- C₁₂H₁₁ClN₂O [P2₁, monoclinic]: r²SCAN+SOC SOC-induced valence-band spin splitting 0.00 meV, magnitude of the conduction-band spin splitting 0.00 meV